monoclinic SnGaSr$_{2}$ (C2/m) by r2SCAN → net magnetic moment μ 0.00 μ_B/atom
tetragonal BaTe$_{2}$ (I4/mcm) by r2SCAN+rVV10 → ρ$_{calc}$ 5.63 g/cc, energy relative to competing phases -5 meV atom⁻¹, cohesive energy E$_{c}$ 3.84 eV atom⁻¹
pyrargyrite (Ag$_{3}$SbS$_{3}$) (R3c) by r2SCAN with independent particles and HSE06's gap, where absorption reaches 1 per μm (remark: by direct transitions alone, 0.85 eV above the indirect gap) → optical absorption edge taken at α = 1 μm⁻¹ 2.50 eV
orthorhombic Hg$_{2}$LiNa (Cmcm) by r2SCAN → ρ$_{calc}$ 8.17 g/cc, energy relative to competing phases 29 meV atom⁻¹, density of states at the Fermi level 0.34 per eV per atom
orthorhombic ScO$_{2}$H (Pmn2$_{1}$) by r2SCAN+rVV10 → volume per atom 9.4 Å^3/atom
CsIF6 (R-3) by HSE06 → computed band gap 5.26 eV
monoclinic SnCdK$_{2}$S$_{4}$ (Pc) by r2SCAN → clamped-ion dielectric permittivity ε(∞) 4.20, frequency of the softest optical mode at the Brillouin-zone center 43 cm-1, maximum zone-center phonon frequency with LO-TO splitting 383 cm-1, average frequency of the IR-active modes 131 cm-1
hexagonal Th$_{3}$Si$_{3}$CH$_{2}$ (P$\bar{6}$2m) by the learned potential PET-MAD, at its own relaxed structure and not DFT's → V$_{0}$ (MLIP-relaxed structure) 18.24 Å^3/atom, formation energy ΔE$_{f}$ with structures relaxed and evaluated by a machine-learned interatomic potential -0.425 eV atom⁻¹, formation energy with respect to competing phases, with relaxations and energies from the same ML interatomic potential 267 meV atom⁻¹
tetragonal Bi$_{2}$Pd$_{2}$Ra (P4/nmm) by r2SCAN → ρ$_{calc}$ 10.40 g/cc, energy relative to competing phases -36 meV atom⁻¹, cohesive energy E$_{c}$ 3.47 eV atom⁻¹, density of states at the Fermi level 0.57 per eV per atom
orthorhombic SrLiSb (Pnma) by r2SCAN, of the electrons alone, at long wavelengths → n$_{max}$ − n$_{min}$ 0.051, refraction index 2.920
tetragonal Pd$_{2}$SBr$_{2}$ (I4$_{1}$/amd) by r2SCAN → effective electron mass m$_{n}$* in the direction of lowest mass 0.711 m_e, m*$_{e}$ along the heaviest axis 1.592 m_e, m*$_{DOS}$,e 3.097 m_e, vertical energy gap from the conduction band edge to the next band up 0.90 eV, effective hole mass m$_{h}$* along the direction of smallest mass 0.639 m_e, largest principal effective mass of holes 2.152 m_e
Zn3Al2Sb2Te3 (P1), wavelength: 10600 by at 10600 nm, r2SCAN carried to HSE06's gap by Miller's rule → maximum phase-matched d$_{eff}$ at 10600 nm 43.24 pm/V, phase-matched figure of merit d_eff²/n³ at 10600 nm 76.487 pm²/V², orientationally averaged second-order non-linear coefficient d for a 10600 nm pump 50.06 pm/V, maximum SHG coefficient d for parallel pump and harmonic polarizations at 10600 nm 71.18 pm/V
tetragonal BiSrI (P4/nmm) by r2SCAN+rVV10 → formation energy from the elements -1.36 eV atom⁻¹
monoclinic IrY$_{2}$Ge$_{2}$ (C2/m) by r2SCAN+rVV10 → net magnetic moment μ 0.00 μ_B/atom
cubic TcMo (Pm$\bar{3}$m) by r2SCAN → frequency of the softest optical mode at the Brillouin-zone center -75 cm-1, maximum zone-center phonon frequency without the nonanalytic correction -75 cm-1
Hg2Nb4O5 (P4/mmm) by r2SCAN with the coupling to phonons → γ (r2SCAN) 15.98 mJ/(mol K²)
AgSiF5 (I-4), gap: HSE06, wavelength: 589, thickness: 500 by r2SCAN → computed Kane parameter E$_{p}$ for the transition across the lowest direct bandgap 0.02 eV
monoclinic VLiK$_{2}$O$_{4}$ (P2$_{1}$/m) by r2SCAN → computed smallest direct band-gap energy E$_{g}$,dir 4.26 eV
tetragonal TaB (I4$_{1}$/amd) by PBEsol, quasi-harmonic to first order → mean linear thermal expansivity at 300 K calculated with the PBEsol functional 5.0 ppm/°C, PBEsol mean coefficient of linear thermal expansion (CLTE) between 300 and 1000 K 6.1 ppm/°C, thermodynamic Gruneisen parameter γ$_{th}$ from PBEsol at T = 300 K 1.59
orthorhombic Cd$_{5}$NiLu (Cmcm) by r2SCAN, quasi-harmonic to first order → r²SCAN orientation-averaged coefficient of linear thermal expansion at 300 K 20.2 ppm/°C, r2SCAN Grüneisen parameter γ at 300 K 2.12, isochoric temperature derivative of pressure at 300 K from r2SCAN 4.30 MPa/K
rhombohedral SrLi$_{2}$K$_{2}$P$_{2}$ (R$\bar{3}$m) by r2SCAN+rVV10 → net magnetic moment μ 0.00 μ_B/atom
monoclinic SnMgAg$_{2}$S$_{4}$ (P2/m) by r2SCAN+rVV10 → formation energy from the elements -0.64 eV atom⁻¹
cubic Ge$_{23}$Si$_{4}$ (Fd$\bar{3}$m) by r2SCAN+rVV10 → frequency of the softest optical mode at the Brillouin-zone center 61 cm-1, maximum zone-center phonon frequency with LO-TO splitting 401 cm-1
orthorhombic Pb$_{2}$SeBr$_{2}$ (Pnma) by r2SCAN+rVV10 → static dielectric constant ε$_{0}$ 53.0